DFT results

1. orthorhombic La3YBi4 (#65), [100]–[001] shear strain: +4.5%: r2SCAN lowest zone-center optical phonon frequency (negative if imaginary) 45.94 cm⁻¹
2. Mg3ZnCd2Cl6 (C2/m): LAK (remark: doubtful: it includes the strain energy of another functional's geometry) mixing enthalpy with respect to R-3m MgCdCl2 and R-3m MgZnCl2 -0.349 meV per atom
3. MgScAgNi (F-43m), on the lattice of MgScPdNi: SOGGA DOS within ~0.2 eV of EF 0.640 states/eV per atom, average Fermi velocity 5.497 10⁵ m/s, maximum spin magnetic moment on a single atom 0.000 Bohr magnetons
4. trigonal MgYSiGe2 (#156): WC DOS within ~0.2 eV of EF 0.333 states/eV per atom